First-principles data

Calculations on GaMnSi (#139) with r2SCAN+rVV10 yield a near-Fermi-level density of states (DOS, window half-width ≈ 0.2 eV) of 0.459 states/eV per atom.
With AM05, we obtain for a (100) slab of NbMnO$_{4}$ (#119) (5.8 Å film) a near-Fermi-level density of states (DOS, window half-width ≈ 0.2 eV) of 0.144 states/eV per atom, a spin polarization around the Fermi energy of 95.66 % and a largest local spin magnetic moment μ$_{spin}$ of 3.968 μB.
Calculations on a (100) slab of Y$_{2}$CaO$_{2}$ (#139) (7.8 Å film) with r2SCAN (remark: doubtful) yield a near-Fermi-level density of states (DOS, window half-width ≈ 0.2 eV) of 0.624 states/eV per atom.
Calculations on Sn$_{4}$Au (#88) with r2SCAN yield a near-Fermi-level density of states (DOS, window half-width ≈ 0.2 eV) of 0.478 states/eV per atom.
With r2SCAN, we obtain for a (100) slab of PdSc$_{2}$Si$_{2}$ (about 13 Å thick (on the ordered crystal's own axes), with Mg for the outermost Sc) a near-Fermi-level density of states (DOS, window half-width ≈ 0.2 eV) of 0.505 states/eV per atom.
With r2SCAN, we obtain for a (110) slab of Zn$_{2}$Ba (#74) (4.2 Å film) a near-Fermi-level density of states (DOS, window half-width ≈ 0.2 eV) of 0.504 states/eV per atom.
With HSE06, we obtain for the (100) surface of ScGeSe (P4/nmm) (9.2 Å film) a near-Fermi-level density of states (DOS, window half-width ≈ 0.2 eV) of 0.310 states/eV per atom.
With PBEsol, we obtain for the (10-10) surface of MoVC2 (P-3m1) (9.9 Å film) a near-Fermi-level density of states (DOS, window half-width ≈ 0.2 eV) of 0.599 states/eV per atom.
With HSE06, we obtain for a (100) slab of Mn$_{3}$Si (trimanganese silicide) (#59) (4.1 Å film) a near-Fermi-level density of states (DOS, window half-width ≈ 0.2 eV) of 0.403 states/eV per atom, a spin polarization around the Fermi energy of -15.61 % and a largest local spin magnetic moment μ$_{spin}$ of 3.752 μB.
Calculations on a (001) slab of PdBaGe (#198) (6.7 Å film) with WC yield a near-Fermi-level density of states (DOS, window half-width ≈ 0.2 eV) of 0.526 states/eV per atom.
With r2SCAN, we obtain for a (11$\bar{2}$0) slab of Zr$_{2}$MgN (#160) (4.9 Å film) a near-Fermi-level density of states (DOS, window half-width ≈ 0.2 eV) of 0.966 states/eV per atom.
Calculations on a (100) slab of MnPdLaGe$_{2}$ (#119) (6.4 Å film) with PBEsol yield a near-Fermi-level density of states (DOS, window half-width ≈ 0.2 eV) of 0.700 states/eV per atom, a spin polarization around the Fermi energy of -14.50 % and a largest local spin magnetic moment μ$_{spin}$ of 3.439 μB.